Computed values

Within r²SCAN, Ba₄Pd₂Ag₅ (P2/m) is found to have a closest Pd–Pd contact distance of 2.70 angstrom, a nearest-neighbour Pd–Ag distance of 2.76 angstrom, a closest Ag–Ag contact distance of 2.77 angstrom and a nearest-neighbour Ba–Pd distance of 3.29 angstrom. TlSbBr₄ (C2/c) was studied in r²SCAN+rVV10, where its nearest-neighbour Sb–Br distance equals 2.56 angstrom and its nearest-neighbour Tl–Br distance equals 3.33 angstrom. Mg₄ZrZn₅ (P4/mmm) was studied in r²SCAN, where its nearest-neighbour Mg–Zn distance equals 2.80 angstrom and its nearest-neighbour Zr–Zn distance equals 2.90 angstrom. Within r²SCAN+rVV10, C9H16B9NO (P-1) is found to have a nearest-neighbour H–N distance of 1.01 angstrom, a nearest-neighbour C–H distance of 1.08 angstrom, a nearest-neighbour H–B distance of 1.19 angstrom, a nearest-neighbour C–O distance of 1.31 angstrom, a closest C–C contact distance of 1.38 angstrom and a nearest-neighbour B–N distance of 1.51 angstrom. VAlB₄ (P6/mmm) was studied in r²SCAN, where its closest B–B contact distance equals 1.70 angstrom, its nearest-neighbour V–B distance equals 2.35 angstrom and its nearest-neighbour Al–B distance equals 2.36 angstrom. Rb₄U₃Se₁₀ (I4/mmm) was studied in r²SCAN+rVV10, where its nearest-neighbour U–Se distance equals 2.60 angstrom and its nearest-neighbour Rb–Se distance equals 3.43 angstrom. Sc2ZrAlN (P4/mmm) was studied in r²SCAN, where its nearest-neighbour Sc–N distance equals 2.19 angstrom, its nearest-neighbour Zr–N distance equals 2.23 angstrom and its nearest-neighbour Zr–Al distance equals 3.10 angstrom. Within r²SCAN+rVV10, K₂EuI₄ (Pbam) is found to have a nearest-neighbour Eu–I distance of 3.20 angstrom and a nearest-neighbour K–I distance of 3.47 angstrom. Within r²SCAN, V2SnC MAX phase (P63/mmc) is found to have a nearest-neighbour V–C distance of 2.05 angstrom and a nearest-neighbour V–Sn distance of 2.87 angstrom. FeNiPd (C2/m) was studied in r²SCAN, where its nearest-neighbour Fe–Ni distance equals 2.48 angstrom and its nearest-neighbour Ni–Pd distance equals 2.56 angstrom. YTaCo₂ (P4/mmm) was studied in r²SCAN, where its nearest-neighbour Ta–Co distance equals 2.62 angstrom and its nearest-neighbour Y–Co distance equals 2.98 angstrom. LiPdCd₂ (Fm3̄m) was studied in r²SCAN, where its nearest-neighbour Li–Cd distance equals 2.81 angstrom and its nearest-neighbour Pd–Cd distance equals 2.81 angstrom. Within r²SCAN+rVV10, La₆InSb₂Te₃ (C2/m) is found to have a nearest-neighbour La–In distance of 3.21 angstrom, a nearest-neighbour La–Sb distance of 3.21 angstrom and a nearest-neighbour La–Te distance of 3.28 angstrom. Rh₂TaGe (I4/mmm) was studied in r²SCAN, where its nearest-neighbour Rh–Ge distance equals 2.74 angstrom and its nearest-neighbour Rh–Ta distance equals 2.74 angstrom. Within r²SCAN+U, Na2NpSnO6 (P21/c) is found to have a nearest-neighbour Np–O distance of 2.06 angstrom, a nearest-neighbour Sn–O distance of 2.06 angstrom and a nearest-neighbour Na–O distance of 2.36 angstrom. Within r²SCAN+rVV10, Rb₂BeSe₂ (Ibam) is found to have a nearest-neighbour Be–Se distance of 2.30 angstrom and a nearest-neighbour Rb–Se distance of 3.36 angstrom.